Calculated properties

According to HSE06, La replacing Zr (La_{Zr}) in ZrHfO4 (space group P2_1) (an ordered alloy) has a magnitude of the La displacement from its lattice site for defect charge +1 of 0.08 Å.